We ran PBEsol on the Ir3Rh(100) surface in No. 139 (5.7 Å film) and found that its workfunction is 5.43 eV.
When a neutral Al-on-Co antisite defect in CoAl5 in No. 10 (36-atom cell) is calculated with r2SCAN, the density of states within about 0.4 eV of the Fermi energy is 0.370 states/eV per atom.